| crystal | symmetry | system | method | result |
|---|---|---|---|---|
| ZrWNb2N4 | P3m1 | - | MACE-MPA-0 (machine-learned potential) | stiffness matrix element C44 133.9 GPa; ν (Hill average) 0.304; longitudinal acoustic velocity (polycrystalline average) 6.934 km s⁻¹; transverse acoustic velocity v_T in polycrystalline form 3.679 km s⁻¹; Debye temperature from elastic wave velocities 549.5 K |
| CsRbCd2As2 | P4mm | - | r2SCAN | V/N 31.0 Å3/atom |
| InAl3Sb4 | I-42m | biaxially strained by +2% in the (100) plane | r2SCAN | lowest Γ-point phonon frequency excluding acoustic modes (imaginary reported as negative) 61.29 cm⁻¹ |
| CuAu-ordered CuInS2 | - | under biaxial strain of +3% in the (110) plane, other dimensions fixed | revTPSS | strain energy 13.79 meV per atom; average in-plane normal stress (+ tensile, − compressive) 3.795 GPa |